Calculated properties

With HSE06 on r2SCAN geometries, we obtain for an O atom (bonded to 1 Ga and 3 Zn at 1.92 to 2.08 Å) in low-density a-InGaZnO$_{4}$ (ρ = 5.53 g/cm³) (pristine, quenched model 6) (remark: such values missed their lab check; a learned potential made the glass) a ¹⁷O NMR quadrupolar coupling parameter C_Q of -1.87 MHz. With transition-state theory on optB88-vdW//r2SCAN+rVV10, we obtain for the reaction O-H* + GeH4 → O-GeH3* + H2 on dried amorphous SiO$_{2}$ surface exposing strained Si sites (free OH density 1.4 nm⁻²) (A = 1.45 nm², P = 10 Pa) (remark: r2SCAN+rVV10 missed its lab check on sticking probabilities; one patch of a glass that a learned potential made; the slab has a lower form; with estimated vibrations) a log10 of the site-normalized net reaction rate in s⁻¹ at 150 °C, with competing channels neglected of -16.1, a log10 of the site-normalized net reaction rate in s⁻¹ at 250 °C, with competing channels neglected of -12.8, a log10 of the site-normalized net reaction rate in s⁻¹ at 350 °C, with competing channels neglected of -10.6 and a log10 of the site-normalized net reaction rate in s⁻¹ at 450 °C, with competing channels neglected of -8.9. With rev-vdW-DF2, we obtain for fluorine adatom on boron-precovered ruthenium (0001) (23.6 × 10¹⁴ B atoms/cm²) (slab cell with a surface area of 1.02 nm²) (remark: the surface itself rearranges; the layer rearranges into a lower form than its reference; the search may have missed a lower arrangement of the layer) a minimum adsorbate–surface F–B distance of 1.35 Å. Calculations on Mg on Hf's site in monoclinic HfO2 (P21/c) (charge -2) with DFT (PBEsol) yield an on-site force constant of Mg along the softest direction of 6.4 eV/Å², a middle eigenvalue of the on-site force-constant matrix of Mg of 7.9 eV/Å² and a largest eigenvalue of the on-site force-constant matrix of Mg of 9.1 eV/Å².